First-principles data

Task: estimate the LDA result for the neutral $\mathrm{V_{Te}}$ defect (site 3 of 4) in rhombohedral CdZn$_5$Te$_6$ (#146) (relative to the pure elements, supercell of 24 atoms) (remark: doubtful: it includes the strain energy of another functional's geometry).
Answer: formation energy 3.39 eV

Task: estimate the LDA result for the $\mathrm{Ge_{Ti}}$ defect in tetragonal Sn$_2$TiO$_4$ (#135) (1/4 substitution) (remark: doubtful: it includes the strain energy of another functional's geometry).
Answer: substitution energy 4.42 eV

Q: What does r2SCAN+SOC give for the $\mathrm{Y_{Zr}}$ defect in rhombohedral Zr$_2$ZnGa$_3$ (#166) (1/8 substitution)?
A: The substitution energy is 0.16 eV.

Task: estimate the HSE06 result for a (100)-oriented film of Ba$_2$CdB$_2$O$_6$ (t ≈ 8 Å, outermost Ba atoms replaced with Sr).
Answer: electron affinity 1.54 eV

Q: What does HISS give for a nanosheet of rhombohedral SiTe (#166) (3-layer stack)?
A: The work function is 3.82 eV.

Q: What does r2SCAN give for the $\mathrm{Sn_{In}}$ defect (site 2 of 3) in monoclinic BiIn$_3$Se$_6$ (#11) (1/12 substitution)?
A: The substitution energy is 1.00 eV.

Q: What does AM05 give for a neutral Al-on-Nb antisite in TaNbCu3Al3 (P4mm) (32-atom cell)?
A: The density of states within about 0.4 eV of the Fermi level is 0.492 states/eV per atom.

Task: estimate the r2SCAN result for the $\mathrm{Pb_{Cr}}$ defect in tetragonal CrN (#139) (1/16 substitution) (remark: doubtful).
Answer: substitution energy 6.51 eV